Calculated properties

RbNaCdS2 in I-4m2 by DFT (PBEsol) → volume 25.8 Å³/atom
ZrCuIn in P6_3/mmc by DFT-LDA → volume 17.3 Å³/atom
Ba4CaTe5 in I4/mmm, (110) biaxial strain, ε = +1.6% by HSE06 hybrid DFT → volume 42.8 Å³/atom
VAu3 in I4/mmm by DFT (PBEsol) (remark: not the ground state) → volume 16.3 Å³/atom
Rb2TlAsO4 in Imm2 by r²SCAN+D3(BJ)-ATM → volume 19.9 Å³/atom
Cd2In2O5 in R3m by r2SCAN meta-GGA → volume 14.7 Å³/atom
ScHf2Rh3 in P4/mmm by r2SCAN meta-GGA → volume 17.0 Å³/atom
Cd3Ag3Al2 in P-62m by r2SCAN meta-GGA → volume 19.5 Å³/atom